DFT results

SnPtS$_{3}$Se, free-standing 2D crystal, uniaxial strain of +6% parallel to the shortest primitive vector, no Poisson relaxation
functional: DFT (PBE)
strain energy E$_{s}$: 30.75 meV per atom
uniaxial stress (tension positive): 4.114 N/m

MgCd3Te4 in P3m1, +3% uniaxial strain along [11-20], other dimensions held
functional: PBE+D3
strain energy E$_{s}$: 5.886 meV per atom
longitudinal stress in uniaxial tension (+) or compression (−): 1.626 GPa

FeRu in P4/mmm, ε = +1% along [100], all other strain components zero
functional: SevenNet-l3i5 (machine-learned potential)
strain energy E$_{s}$: 1.616 meV per atom
longitudinal stress in uniaxial tension (+) or compression (−): 4.069 GPa

ZnAl2O4 spinel in Fd-3m, -2.4% biaxial strain in the (001) plane, other dimensions held
functional: DFT (PBE)
remark: doubtful
strain energy E$_{s}$: 16.25 meV per atom

WSeTe, free-standing 2D crystal, uniaxial strain of +2.25% parallel to the shortest primitive vector, no Poisson relaxation
functional: CHGNet 0.3.0 (machine-learned potential)
strain energy E$_{s}$: 3.384 meV per atom
uniaxial stress (tension positive): 1.328 N/m

Hf$_{4}$TaC$_{5}$ in R$\bar{3}$m, +2% equibiaxial strain in (10$\bar{1}$0), other strain components zero
functional: PET-OMAD-S (machine-learned potential)
strain energy E$_{s}$: 16.76 meV per atom
half-trace of the in-plane stress tensor (compression negative): 10.94 GPa

Ba$_{2}$ZrPbO$_{6}$ in P4/mmm, ε = +3% along [001], all other strain components zero
functional: DFT (PBEsol)
strain energy E$_{s}$: 9.824 meV per atom
longitudinal stress in uniaxial tension (+) or compression (−): 6.960 GPa

ordered MgGe$_{0.5}$Si$_{0.5}$N$_{2}$ in Pc, uniaxially strained by -0.8% along [100]
functional: PET-MAD-S 1.6+D3(BJ) (machine-learned potential)
strain energy E$_{s}$: 0.605 meV per atom
longitudinal stress in uniaxial tension (+) or compression (−): -2.139 GPa

wurtzite GaAs, ε = +1.5% along [0001], all other strain components zero
functional: DFT (PBEsol)
strain energy E$_{s}$: 2.364 meV per atom
longitudinal stress in uniaxial tension (+) or compression (−): 2.194 GPa

HfCl$_{4}$ in P2/c, uniaxially strained by +1% along [100]
functional: DFT-LDA
strain energy E$_{s}$: 0.205 meV per atom
longitudinal stress in uniaxial tension (+) or compression (−): 0.281 GPa

ordered Sc$_{0.875}$Al$_{0.125}$N in C2/m, uniaxially strained by +1.2% along [100]
functional: SevenNet-0 (machine-learned potential)
strain energy E$_{s}$: 1.075 meV per atom
longitudinal stress in uniaxial tension (+) or compression (−): 2.530 GPa

Cu2O in Pn-3m, +1.5% uniaxial strain along [111]
functional: PBE+D3
strain energy E$_{s}$: 0.095 meV per atom
longitudinal stress in uniaxial tension (+) or compression (−): 0.071 GPa

InGa2Al2Sb5 in Cm, +2.4% biaxial strain in the (010) plane
functional: PET-OMAD-S (machine-learned potential)
strain energy E$_{s}$: 10.11 meV per atom
half-trace of the in-plane stress tensor (compression negative): 2.209 GPa

YPtBi in F-43m, +1.6% uniaxial strain along [001], other dimensions held
functional: DFT (PBEsol)
strain energy E$_{s}$: 2.958 meV per atom
longitudinal stress in uniaxial tension (+) or compression (−): 2.424 GPa

ordered Sc$_{0.5}$In$_{0.5}$N in P4/mmm, uniaxially strained by -1% along [100]
functional: PET-MAD-S 1.6 (machine-learned potential)
strain energy E$_{s}$: 1.297 meV per atom
longitudinal stress in uniaxial tension (+) or compression (−): -3.493 GPa

ordered WS$_{0.5}$Se$_{1.5}$, free-standing 2D crystal, +3% in-plane uniaxial strain perpendicular to the shortest lattice vector
functional: r2SCAN meta-GGA
strain energy E$_{s}$: 10.39 meV per atom
uniaxial stress (tension positive): 3.532 N/m

KFe2As2 in I4/mmm, -4.5% uniaxial strain along [110], other dimensions held
functional: MACE-MPA-0 (machine-learned potential)
strain energy E$_{s}$: 15.34 meV per atom
longitudinal stress in uniaxial tension (+) or compression (−): -5.667 GPa

ordered Si$_{0.5}$Ge$_{0.25}$Sn$_{0.25}$ in Pmma, uniaxially strained by -0.8% along [100]
functional: SevenNet-0 (machine-learned potential)
strain energy E$_{s}$: 0.280 meV per atom
longitudinal stress in uniaxial tension (+) or compression (−): -0.460 GPa

ZnTe in P63mc, +0.75% uniaxial strain along [11-20]
functional: MACE-MPA-0 (machine-learned potential)
strain energy E$_{s}$: 0.292 meV per atom
longitudinal stress in uniaxial tension (+) or compression (−): 0.418 GPa

BaCaTi2O6 in Pmm2, +4.5% uniaxial strain along [010], other dimensions held
functional: rigid-ion Morse (force field)
remark: doubtful
strain energy E$_{s}$: 15.89 meV per atom
longitudinal stress in uniaxial tension (+) or compression (−): 8.620 GPa

ScTaH$_{2}$ in Pmmm, under biaxial strain of +1.5% in the (001) plane
functional: PET-OMat-S (machine-learned potential)
strain energy E$_{s}$: 2.516 meV per atom
half-trace of the in-plane stress tensor (compression negative): 2.313 GPa

α-MoB, under biaxial strain of -1.6% in the (001) plane
functional: DFT-LDA
strain energy E$_{s}$: 11.44 meV per atom
half-trace of the in-plane stress tensor (compression negative): -11.46 GPa

GeSi$_{2}$O$_{6}$ in C2, ε = +2.4% along [001], all other strain components zero
functional: MACE-MPA-0 (machine-learned potential)
strain energy E$_{s}$: 2.474 meV per atom
longitudinal stress in uniaxial tension (+) or compression (−): 2.381 GPa

CaMg$_{2}$Sb$_{2}$ in P$\bar{3}$m1, uniaxially strained by -1% along [11$\bar{2}$0]
functional: PET-OMAD-S+D3(BJ) (machine-learned potential)
strain energy E$_{s}$: 0.616 meV per atom
longitudinal stress in uniaxial tension (+) or compression (−): -0.734 GPa

CoNi7SiGe7 in Cm, +2.25% biaxial strain in the (100) plane, other dimensions held
functional: PET-OMat-S (machine-learned potential)
strain energy E$_{s}$: 10.88 meV per atom
half-trace of the in-plane stress tensor (compression negative): 5.466 GPa

ordered Ta$_{1.5}$Nb$_{0.5}$O$_{5}$ in Amm2, under biaxial strain of -0.8% in the (001) plane
functional: DFT (PBEsol)
strain energy E$_{s}$: 1.339 meV per atom
half-trace of the in-plane stress tensor (compression negative): -1.323 GPa

ZrMoS4, sheet, +1.2% biaxial strain in its plane
functional: optB88-vdW
strain energy E$_{s}$: 3.932 meV per atom
mean in-plane stress (σ$_{xx}$ + σ$_{yy}$)/2 (negative in compression): 1.493 N/m

Sb2Se3, sheet, -1% biaxial strain in its plane
functional: DFT (PBE)
strain energy E$_{s}$: 0.813 meV per atom
mean in-plane stress (σ$_{xx}$ + σ$_{yy}$)/2 (negative in compression): -0.282 N/m

ordered In$_{0.5}$Ga$_{0.5}$As$_{0.5}$Sb$_{0.5}$ in P3m1, under biaxial strain of +1.6% in the (10$\bar{1}$0) plane
functional: SevenNet-l3i5 (machine-learned potential)
strain energy E$_{s}$: 3.159 meV per atom
half-trace of the in-plane stress tensor (compression negative): 1.042 GPa

cubic InAs in F$\bar{4}$3m, -4.5% equibiaxial strain in (001), other strain components zero
functional: MACE-MPA-0 (machine-learned potential)
strain energy E$_{s}$: 47.30 meV per atom
half-trace of the in-plane stress tensor (compression negative): -6.237 GPa

LaAlTa2S8 in Cm, -1% biaxial strain in the (001) plane
functional: DFT (PBE)
strain energy E$_{s}$: 1.475 meV per atom
half-trace of the in-plane stress tensor (compression negative): -0.983 GPa

Si$_{2}$N$_{2}$O in Cmc2$_{1}$, under biaxial strain of +0.5% in the (001) plane
functional: revPBE+D3(BJ)
strain energy E$_{s}$: 0.415 meV per atom
half-trace of the in-plane stress tensor (compression negative): 1.135 GPa